Calculated properties

[PBE] rutile-type zirconia (P42/mnm), Ge_Zr defect, substitution level 1/8 (remark: doubtful: it includes the strain energy of another functional's geometry): substitution energy E_sub = 6.22 eV